Computed values

With r2SCAN+rVV10, we obtain for H2 adsorbed on hydroxylated bixbyite In2O3(111), with 3.4 bridging OH per nm² (coverage 0.56 per nm², intact) a shortest nonbonded distance from adsorbate H to surface In of 2.74 Å and a largest change in H-H bond length on adsorption of 0.008 Å.